silicon substituted for copper at the (101)[010] symmetrical tilt grain boundary in theta-CuAl₂, one solute atom per 0.92 nm² by PBEsol (remark: not checked against measurements; a lower structure of the clean boundary exists) => solute segregation energy to the energetically preferred site from a substitutional site in bulk CuAl₂ (negative if bound) 0.10 eV